Simulation summary

With MS0, we obtain for Sc5As4Se (Immm) (remark: doubtful: it includes the strain energy of another functional's geometry) a formation enthalpy of -1.55 eV atom⁻¹.